Simulation summary

According to ωB97M-V/C-PCM//B3LYP-D4, the aqueous cleavage of the Ge-O bond of Ge(GeH3)2(OH)-OGeH3 (a cluster model of germanium's native oxide) by HF with H3O⁺ (3 further explicit waters, etchant at 1 mol/L, its parts already together, an alternative to the lowest path found, associative path) (remark: this method missed its lab check) has a Gibbs energy of activation at 25 °C taken as the largest increase from the reactants or any preceding minimum of 21.9 kJ/mol.
At the ωB97M-V/SMD//B3LYP-D4 level, the aqueous cleavage of the Hf-O bond of Hf(OH)F2-OHf(OH)3 (a cluster model of HfO2) by HF2⁻ (3 further explicit waters, etchant at 1 mol/L, a path on which the metal first binds the new group) (remark: this method missed its lab check; the metal has fewer neighbors than in many solids, so may react far more easily than its film; the metal may hold too few waters; ωB97M-V's barriers on metals are below measured ones; forms with a further bridge, which can be much lower, were left out) shows a Gibbs energy of activation at 25 °C taken as the largest increase from the reactants or any preceding minimum of 58.6 kJ/mol and a common logarithm of the transition-state theory (TST) rate per bond per second in 1 molar etchant at 25 °C of 2.5.
According to LC-ωPBE-D3(BJ)/SMD//B3LYP-D4, the aqueous cleavage of the Si-O bond of Si(CH2OH)(OH)2-OSiH3 (a cluster model of a low-k film or a silane's monolayer) by acid hydrolysis with H3O⁺ (3 further explicit waters, etchant at 1 mol/L, associative path) (remark: this method missed its lab check; probably too high, as the hydronium must stay beside the bond) has a Gibbs energy of activation at 25 °C taken as the largest increase from the reactants or any preceding minimum of 81.5 kJ/mol and a common logarithm of the transition-state theory (TST) rate per bond per second in 1 molar etchant at 25 °C of -1.5.
According to ωB97M-V/C-PCM//B3LYP-D4, the aqueous cleavage of the Si-O bond of Si(OH)3-OAl(OH)3⁻ (a cluster model of a silicate of Al) by H3PO4 (3 further explicit waters, etchant at 1 mol/L, an alternative to the lowest path found, associative path) (remark: this method missed its lab check; the metal has fewer neighbors than in many solids, so may react far more easily than its film; the metal may hold too few waters; forms with a further bridge, which can be much lower, were left out) has a Gibbs energy of activation at 25 °C taken as the largest increase from the reactants or any preceding minimum of 80.2 kJ/mol.
At the ωB97M-V/SMD//B3LYP-D4 level, SiF3–OSi(OH)3 + H2O (aqueous Si–O cleavage, SiO2 cluster model) (+6 explicit H2O, pure H2O, associative, not the lowest path found) (remark: this method missed its lab check; rough, as a constrained structure stands in for a saddle) shows a Gibbs energy of activation at 25 °C taken as the largest increase from the reactants or any preceding minimum of 31.7 kJ/mol.
According to r2SCAN-D4/SMD//B3LYP-D4, aqueous In-N scission with the HF/H3O⁺ pair as the etchant (InF2(H2O)-NHIn(OH)2(H2O) cluster for InN) (with 3 extra waters treated explicitly, 1 mol L⁻¹ preassembled etchant, metal first coordinates the incoming group) (remark: this method missed its lab check; the metal has fewer neighbors than in many solids, so may react far more easily than its film; the metal may hold too few waters; ωB97M-V's barriers on metals are below measured ones; forms with a further bridge, which can be much lower, were left out) has a Gibbs energy of activation at 25 °C taken as the largest increase from the reactants or any preceding minimum of 77.9 kJ/mol and a log10 of the Eyring rate constant per bond (s⁻¹) at 25 °C and 1 M preassociated etchant of -0.9.
At the PBE0-D3(BJ)/SMD//B3LYP-D4 level, Ga–P oxidation by H2O2(aq) in GaP modeled as the Ga(OH)2(H2O)-PH2 cluster (no further explicit waters, etchant at 1 mol/L, an alternative to the lowest path found, multistep oxidation) (remark: this method missed its lab check; the metal has fewer neighbors than in many solids, so may react far more easily than its film; the metal may hold too few waters; ωB97M-V's barriers on metals are below measured ones) shows a Gibbs energy of activation at 25 °C taken as the largest increase from the reactants or any preceding minimum of 82.6 kJ/mol.
According to ωB97M-V/C-PCM//B3LYP-D4, the wet-etch step in which water cleaves the Hf-O bond of HfF3-OSi(OH)3 (cluster model of Hf silicate) (extra explicit H2O: 3, medium: pure water, reaction: hydrolysis) (remark: this method missed its lab check; the metal has fewer neighbors than in many solids, so may react far more easily than its film; the metal may hold too few waters; ωB97M-V's barriers on metals are below measured ones; forms with a further bridge, which can be much lower, were left out) has a Gibbs energy of activation at 25 °C taken as the largest increase from the reactants or any preceding minimum of 59.4 kJ/mol and a base-10 logarithm of the per-bond Eyring rate (s⁻¹) in neat water at 25 °C of 2.4.
According to LC-ωPBE-D3(BJ)/SMD//B3LYP-D4, aqueous-phase oxidation of the Ge-Ge bond of Ge(OH)3-GeH3 (Ge cluster model) by H2O2 + F⁻ (stepwise oxidation mechanism, with 3 additional explicit waters, etchant as a preformed complex at 1 M) (remark: this method missed its lab check; ωB97M-V's barriers for Ge and SiGe are far above those from measured etch rates) has a Gibbs energy of activation at 25 °C taken as the largest increase from the reactants or any preceding minimum of 143.4 kJ/mol and a log10 of the Eyring rate constant per bond (s⁻¹) at 25 °C and 1 M preassociated etchant of -12.3.
According to PBE0-D3(BJ)/SMD//B3LYP-D4, the aqueous cleavage of the Si-H bond of SiH2(NH2)-H (a cluster model of hydrogen-rich nitride or polysilazane) by HF (3 additional H2O treated explicitly, etchant at 1 mol dm⁻³, associative route as a second alternative to the lowest found) (remark: this method missed its lab check) has a Gibbs energy of activation at 25 °C taken as the largest increase from the reactants or any preceding minimum of 105.3 kJ/mol.
According to r2SCAN-D4/SMD//B3LYP-D4, oxalic-acid-induced cleavage of the Zn-O bond in the Zn(OH)(H2O)2-OZn(OH)(H2O)2 cluster model of an In, Ga, Zn or Sn oxide (e.g. IGZO or ITO), in aqueous solution (microsolvated by 3 extra waters, 1 mol/L etchant, metal binds the entering ligand first) (remark: this method missed its lab check; the metal has fewer neighbors than in many solids, so may react far more easily than its film; the metal may hold too few waters; ωB97M-V's barriers on metals are below measured ones; forms with a further bridge, which can be much lower, were left out) has a Gibbs energy of activation at 25 °C taken as the largest increase from the reactants or any preceding minimum of 33.3 kJ/mol and a common logarithm of the transition-state theory (TST) rate per bond per second in 1 molar etchant at 25 °C of 7.0.
According to LC-ωPBE-D3(BJ)/SMD//B3LYP-D4, the aqueous-phase hydrolysis of the Ga-O linkage by H3O⁺ in the Ga(OH)2(H2O)-OGa(OH)2(H2O) cluster representing Ga2O3 (hydrolysis in 1 M etchant with 3 extra explicit solvent waters) (remark: this method missed its lab check; the metal has fewer neighbors than in many solids, so may react far more easily than its film; the metal may hold too few waters; ωB97M-V's barriers on metals are below measured ones; forms with a further bridge, which can be much lower, were left out) has a Gibbs energy of activation at 25 °C taken as the largest increase from the reactants or any preceding minimum of 36.0 kJ/mol and a common logarithm of the transition-state theory (TST) rate per bond per second in 1 molar etchant at 25 °C of 6.5.
At the ωB97M-V/C-PCM//B3LYP-D4 level, the breaking of the Si–O bond by aqueous H3PO4 plus H3O⁺ in a Si(NH2)2(OH)-OSiH3 cluster representing silicon oxynitride (extra explicit H2O: 3, etchant: 1 mol/L, preassociated, mechanism: associative, path: alternative to lowest found) (remark: this method missed its lab check; rough, as a constrained structure stands in for a saddle) shows a Gibbs energy of activation at 25 °C taken as the largest increase from the reactants or any preceding minimum of 52.8 kJ/mol.
At the LC-ωPBE-D3(BJ)/SMD//B3LYP-D4 level, HF2⁻-induced Ge–Ge cleavage of Ge(OH)F2-GeH3 in water (cluster model for Ge) (associative pathway, 3 additional explicit waters, etchant concentration 1 mol/L) (remark: this method missed its lab check; B3LYP-D4 and ωB97M-V disagree, so the saddle may be misplaced; ωB97M-V's barriers for Ge and SiGe are far above those from measured etch rates) shows a Gibbs energy of activation at 25 °C taken as the largest increase from the reactants or any preceding minimum of 158.4 kJ/mol and a common logarithm of the transition-state theory (TST) rate per bond per second in 1 molar etchant at 25 °C of -14.9.
At the PBE0-D3(BJ)/SMD//B3LYP-D4 level, aqueous-phase silicon–nitrogen bond hydrolysis assisted by H3PO4 in silicon nitride modeled as the Si(NH2)2F-N(SiH3)2 cluster (associative pathway, 3 additional explicit waters, etchant concentration 1 mol/L) (remark: this method missed its lab check; probably overstates the barrier, as another protonated group would leave first; counts from a minimum that may not be reached; ωB97M-V's Si-N barriers are far below those from measured etch rates) shows a Gibbs energy of activation at 25 °C taken as the largest increase from the reactants or any preceding minimum on or off the reaction path of 37.8 kJ/mol and a common logarithm of the transition-state theory (TST) rate per bond per second in 1 molar etchant at 25 °C of 6.2.
According to PBE0-D3(BJ)/SMD//B3LYP-D4, W–N bond scission by H3PO4(aq) in the WO2(OH)-NHWO2OH cluster model of an oxidized W nitride surface (microsolvated by 3 extra waters, 1 mol/L etchant, metal binds the entering ligand first) (remark: this method missed its lab check; the vibrations don't confirm a saddle; the metal has fewer neighbors than in many solids, so may react far more easily than its film; the metal may hold too few waters; ωB97M-V's barriers on metals are below measured ones; forms with a further bridge, which can be much lower, were left out) has a Gibbs energy of activation at 25 °C taken as the largest increase from the reactants or any preceding minimum of 30.3 kJ/mol and a common logarithm of the transition-state theory (TST) rate per bond per second in 1 molar etchant at 25 °C of 7.5.
At the r2SCAN-D4/SMD//B3LYP-D4 level, InCl2(H2O)–NHIn(OH)2(H2O) + H2O (aqueous In–N cleavage, InN cluster model) (extra explicit H2O: 3, medium: pure water, reaction: hydrolysis) (remark: this method missed its lab check; the metal has fewer neighbors than in many solids, so may react far more easily than its film; the metal may hold too few waters; ωB97M-V's barriers on metals are below measured ones; forms with a further bridge, which can be much lower, were left out) shows a Gibbs energy of activation at 25 °C taken as the largest increase from the reactants or any preceding minimum of 59.5 kJ/mol and a base-10 logarithm of the per-bond Eyring rate (s⁻¹) in neat water at 25 °C of 2.4.
According to r2SCAN-D4/SMD//B3LYP-D4, the Si–N bond-breaking reaction of Si(NHSiH3)(NH2)2-NH2 (a cluster representing silicon nitride) with HF and H3PO4 in water (extra explicit H2O: 3, etchant: 1 mol/L, preassociated, mechanism: associative, path: alternative to lowest found) (remark: this method missed its lab check; ωB97M-V's Si-N barriers are far below those from measured etch rates) has a Gibbs energy of activation at 25 °C taken as the largest increase from the reactants or any preceding minimum of 70.2 kJ/mol.
According to ωB97M-V/C-PCM//B3LYP-D4, the aqueous-phase peracetic acid oxidation of the Si-Ge bond in a Si(OH)F2-GeH3 cluster representing SiGe (reactants plus 3 explicit H2O, etchant conc. 1 M, multistep oxidative route) (remark: this method missed its lab check; ωB97M-V's barriers for Ge and SiGe are far above those from measured etch rates) has a Gibbs energy of activation at 25 °C taken as the largest increase from the reactants or any preceding minimum of 70.9 kJ/mol and a common logarithm of the transition-state theory (TST) rate per bond per second in 1 molar etchant at 25 °C of 0.4.
At the r2SCAN-D4/SMD//B3LYP-D4 level, the wet-etch step in which H2O2 cleaves the Sc-N bond of Sc(OH)2(H2O)-NHSc(OH)2(H2O), a cluster representing ScN, in water without breaking its own O-O bond (microsolvated by 3 extra waters, 1 mol/L etchant, metal binds the entering ligand first) (remark: this method missed its lab check; the metal has fewer neighbors than in many solids, so may react far more easily than its film; the metal may hold too few waters; ωB97M-V's barriers on metals are below measured ones; forms with a further bridge, which can be much lower, were left out) shows a Gibbs energy of activation at 25 °C taken as the largest increase from the reactants or any preceding minimum on or off the reaction path of 48.2 kJ/mol and a common logarithm of the transition-state theory (TST) rate per bond per second in 1 molar etchant at 25 °C of 4.3.
According to ωB97M-V/SMD//B3LYP-D4, splitting of Si(OH)3–CH3 (a cluster mimicking low-k organosilica) at the Si–C bond by OH⁻ under aqueous conditions (no further explicit waters, etchant at 1 mol/L, associative path) (remark: this method missed its lab check; B3LYP-D4 and ωB97M-V disagree, so the saddle may be misplaced; with so few waters the barrier may be far off) has a Gibbs energy of activation at 25 °C taken as the largest increase from the reactants or any preceding minimum of 111.3 kJ/mol, a common logarithm of the transition-state theory (TST) rate per bond per second in 1 molar etchant at 25 °C of -6.7 and a per-bond log_10(k_TST/L mol⁻¹ s⁻¹) at 25 °C in the dilute limit of 0.7.
At the PBE0-D3(BJ)/SMD//B3LYP-D4 level, the reaction of the silicon oxynitride model cluster Si(OSiH3)2(NH2)-NHSiH3 with aqueous H2F3⁻ to break the Si–N bond (3 additional H2O treated explicitly, etchant at 1 mol dm⁻³, associative route as a second alternative to the lowest found) (remark: this method missed its lab check; ωB97M-V's Si-N barriers are far below those from measured etch rates) shows a Gibbs energy of activation at 25 °C taken as the largest increase from the reactants or any preceding minimum of 44.1 kJ/mol.
At the r2SCAN-D4/SMD//B3LYP-D4 level, Si cluster model Si(OH)3-SiH2SiH3 undergoing Si-Si oxidation by aqueous peroxyacetic acid (reactants plus 3 explicit H2O, etchant conc. 1 M, multistep oxidative route) (remark: this method missed its lab check) shows a Gibbs energy of activation at 25 °C taken as the largest increase from the reactants or any preceding minimum of 55.7 kJ/mol and a common logarithm of the transition-state theory (TST) rate per bond per second in 1 molar etchant at 25 °C of 3.0.
At the PBE0-D3(BJ)/SMD//B3LYP-D4 level, the aqueous cleavage of the In-N bond of In(NH2)2(NH3)-NHIn(NH2)2(NH3) (a cluster model of InN) by HCl (3 further explicit waters, etchant at 1 mol/L, its parts already together, a path on which the metal first binds the new group) (remark: this method missed its lab check; the metal has fewer neighbors than in many solids, so may react far more easily than its film; the metal may hold too few waters; ωB97M-V's barriers on metals are below measured ones; forms with a further bridge, which can be much lower, were left out) shows a Gibbs energy of activation at 25 °C taken as the largest increase from the reactants or any preceding minimum of 68.7 kJ/mol and a log10 of the Eyring rate constant per bond (s⁻¹) at 25 °C and 1 M preassociated etchant of 0.7.
At the ωB97M-V/SMD//B3LYP-D4 level, the aqueous cleavage of the Si-Si bond of SiH(SiH3)F-SiH3 (a cluster model of silicon) by water (helped by H3PO4) (3 further explicit waters, etchant at 1 mol/L, associative path) (remark: this method missed its lab check) shows a Gibbs energy of activation at 25 °C taken as the largest increase from the reactants or any preceding minimum of 104.2 kJ/mol, a common logarithm of the transition-state theory (TST) rate per bond per second in 1 molar etchant at 25 °C of -5.5 and a per-bond log_10(k_TST/L mol⁻¹ s⁻¹) at 25 °C in the dilute limit of -5.5.
At the LC-ωPBE-D3(BJ)/SMD//B3LYP-D4 level, the aqueous cleavage of the Zr-O bond of Zr(OH)3-OZr(OH)3 (a cluster model of ZrO2) by HF2⁻ (3 further explicit waters, etchant at 1 mol/L, an alternative to the lowest path found, a path on which the metal first binds the new group) (remark: this method missed its lab check; the metal has fewer neighbors than in many solids, so may react far more easily than its film; the metal may hold too few waters; ωB97M-V's barriers on metals are below measured ones; forms with a further bridge, which can be much lower, were left out) shows a Gibbs energy of activation at 25 °C taken as the largest increase from the reactants or any preceding minimum of 50.5 kJ/mol.
At the PBE0-D3(BJ)/SMD//B3LYP-D4 level, scandium–oxygen bond rupture by the combined action of HF and H3O⁺ in water for the Sc(OH)2(H2O)–OSi(OH)3 cluster representing scandium silicate (with 3 extra waters treated explicitly, 1 mol L⁻¹ preassembled etchant, metal first coordinates the incoming group) (remark: this method missed its lab check; the metal has fewer neighbors than in many solids, so may react far more easily than its film; the metal may hold too few waters; ωB97M-V's barriers on metals are below measured ones; forms with a further bridge, which can be much lower, were left out) shows a Gibbs energy of activation at 25 °C taken as the largest increase from the reactants or any preceding minimum of 54.3 kJ/mol and a log10 of the Eyring rate constant per bond (s⁻¹) at 25 °C and 1 M preassociated etchant of 3.3.
At the ωB97M-V/C-PCM//B3LYP-D4 level, the Si-Si bond-breaking attack of HF2⁻(aq) on the SiF3-SiH2OH cluster model of silicon (associative pathway, 3 additional explicit waters, etchant concentration 1 mol/L) (remark: this method missed its lab check) shows a Gibbs energy of activation at 25 °C taken as the largest increase from the reactants or any preceding minimum of 51.3 kJ/mol and a common logarithm of the transition-state theory (TST) rate per bond per second in 1 molar etchant at 25 °C of 3.8.
According to r2SCAN-D4/SMD//B3LYP-D4, Ge–Si bond oxidation by aqueous H2O2/NH3 in the Ge(SiH3)3-SiH3 cluster model of SiGe (stepwise oxidation mechanism, with 3 additional explicit waters, etchant as a preformed complex at 1 M) (remark: this method missed its lab check; ωB97M-V's barriers for Ge and SiGe are far above those from measured etch rates) has a Gibbs energy of activation at 25 °C taken as the largest increase from the reactants or any preceding minimum of 57.4 kJ/mol and a log10 of the Eyring rate constant per bond (s⁻¹) at 25 °C and 1 M preassociated etchant of 2.7.
At the r2SCAN-D4/SMD//B3LYP-D4 level, the aqueous cleavage of the Zr-O bond of Zr(OH)3-OZr(OH)3 (a cluster model of ZrO2) by H3PO4 (no further explicit waters, etchant at 1 mol/L, a path on which the metal first binds the new group) (remark: this method missed its lab check; the metal has fewer neighbors than in many solids, so may react far more easily than its film; the metal may hold too few waters; ωB97M-V's barriers on metals are below measured ones; forms with a further bridge, which can be much lower, were left out) shows a Gibbs energy of activation at 25 °C taken as the largest increase from the reactants or any preceding minimum on or off the reaction path of 54.8 kJ/mol and a common logarithm of the transition-state theory (TST) rate per bond per second in 1 molar etchant at 25 °C of 3.2.
At the LC-ωPBE-D3(BJ)/SMD//B3LYP-D4 level, the aqueous cleavage of the Ge-O bond of GeH(SiH3)2-OH (a cluster model of SiGe) by water (3 further explicit waters, in pure water, associative path) (remark: this method missed its lab check) shows a Gibbs energy of activation at 25 °C taken as the largest increase from the reactants or any preceding minimum of 103.2 kJ/mol and a base-10 logarithm of the per-bond Eyring rate (s⁻¹) in neat water at 25 °C of -5.3.
At the ωB97M-V/SMD//B3LYP-D4 level, Sc–O bond cleavage in Sc(OH)F(H2O)-OSc(OH)2(H2O) (a cluster model of Sc2O3) by HF in aqueous solution (microsolvated by 3 extra waters, 1 mol/L etchant, metal binds the entering ligand first) (remark: this method missed its lab check; the metal has fewer neighbors than in many solids, so may react far more easily than its film; the metal may hold too few waters; ωB97M-V's barriers on metals are below measured ones; forms with a further bridge, which can be much lower, were left out) shows a Gibbs energy of activation at 25 °C taken as the largest increase from the reactants or any preceding minimum of 50.4 kJ/mol and a common logarithm of the transition-state theory (TST) rate per bond per second in 1 molar etchant at 25 °C of 4.0.